Computed values

At the r²SCAN+rVV10 level, CsRbNaSb [#164] shows a distance to the next valence band of 0.00 eV.
At the r2SCAN level, Cs2Na3TlO4 [#14] shows a distance to the next valence band of 0.00 eV.